DFT results

HSE gives Ga3As2Sb(1 1 0) surface in Cmc2_1, No. 36 (4.0-Å-thick slab) an average nearest-neighbour interatomic distance of 2.440 Å, a distance between the top and bottom atomic planes of the slab of 3.181 Å and a shortest nearest-neighbor distance of 2.404 Å. GGA-PBEsol gives a (100) thin film of Ni2AuGa (~9 Å thick, indexed on the ordered crystal's axes, outermost Ni replaced by Pt) an average nearest-neighbour interatomic distance of 2.483 Å, a distance between the outermost atomic planes of 8.511 Å and a nearest-neighbour distance from a substitution site to the rest of the slab of 2.457 Å. r²SCAN gives the (010) surface of Y3Ir in Pnma (4.6 Å film) an average nearest-neighbour interatomic distance of 2.728 Å, a distance between the top and bottom atomic planes of the slab of 3.463 Å and a shortest nearest-neighbor distance of 2.706 Å. r²SCAN predicts that Zr2Zn3(0 0 1) surface in Cmcm, No. 63 (6.3-Å-thick slab) has an average nearest-neighbour interatomic distance of 2.649 Å, a distance between the top and bottom atomic planes of the slab of 4.413 Å and a shortest nearest-neighbor distance of 2.485 Å. r²SCAN predicts that RuRhNi2(1 0 0) surface in I-4m2, No. 119 (3.6-Å-thick slab) has an average nearest-neighbour interatomic distance of 2.427 Å, a distance between the top and bottom atomic planes of the slab of 1.884 Å and a shortest nearest-neighbor distance of 2.390 Å. GGA-PBEsol gives FeRh4Si2(10-11) surface in R-3m, No. 166 (10.4-Å-thick slab) an average nearest-neighbour interatomic distance of 2.401 Å, a distance between the top and bottom atomic planes of the slab of 9.329 Å and a shortest nearest-neighbor distance of 2.348 Å. r²SCAN predicts that the (110) surface of Pd3CuIn2 in P4/mmm (6.9 Å film) has an average nearest-neighbour interatomic distance of 2.661 Å, a distance between the top and bottom atomic planes of the slab of 5.083 Å and a shortest nearest-neighbor distance of 2.584 Å. r²SCAN predicts that the (110) surface of Mg2ZrTi in P4mm (4.2 Å film) has an average nearest-neighbour interatomic distance of 2.869 Å, a distance between the top and bottom atomic planes of the slab of 2.134 Å and a shortest nearest-neighbor distance of 2.674 Å. GGA-PBEsol predicts that RuCo2GeSi2(1 1 0) surface in P4mm, No. 99 (4.1-Å-thick slab) has an average nearest-neighbour interatomic distance of 2.375 Å, a distance between the top and bottom atomic planes of the slab of 2.281 Å and a shortest nearest-neighbor distance of 2.325 Å. r²SCAN gives V3W3Mo(1 0 0) surface in P-1, No. 2 (9.2-Å-thick slab) an average nearest-neighbour interatomic distance of 2.510 Å, a distance between the top and bottom atomic planes of the slab of 7.977 Å and a shortest nearest-neighbor distance of 2.361 Å. r²SCAN gives MgZr6Bi2(10-10) surface in P-62m, No. 189 (20.2-Å-thick slab) an average nearest-neighbour interatomic distance of 2.922 Å, a distance between the top and bottom atomic planes of the slab of 18.28 Å and a shortest nearest-neighbor distance of 2.742 Å. r²SCAN gives SrMgAu2Ge2(11-20) surface in P-3m1, No. 164 (11.1-Å-thick slab) an average nearest-neighbour interatomic distance of 2.721 Å, a distance between the top and bottom atomic planes of the slab of 9.216 Å and a shortest nearest-neighbor distance of 2.563 Å. HSE gives aluminum oxide(0 1 0) surface in P2_1/c, No. 14 (6.0-Å-thick slab) an average nearest-neighbour interatomic distance of 1.724 Å, a distance between the top and bottom atomic planes of the slab of 4.720 Å and a shortest nearest-neighbor distance of 1.668 Å. r²SCAN gives HfPd3(0001) surface in R-3m, No. 166 (4.6-Å-thick slab) an average nearest-neighbour interatomic distance of 2.643 Å, a distance between the top and bottom atomic planes of the slab of 2.344 Å and a shortest nearest-neighbor distance of 2.643 Å. r²SCAN gives NiIn2(0 1 0) surface in Fddd, No. 70 (7.0-Å-thick slab) an average nearest-neighbour interatomic distance of 2.598 Å, a distance between the top and bottom atomic planes of the slab of 6.271 Å and a shortest nearest-neighbor distance of 2.522 Å. GGA-PBEsol predicts that TiFeSi(0 1 0) surface in Pnma, No. 62 (9.7-Å-thick slab) has an average nearest-neighbour interatomic distance of 2.335 Å, a distance between the top and bottom atomic planes of the slab of 8.004 Å and a shortest nearest-neighbor distance of 2.203 Å.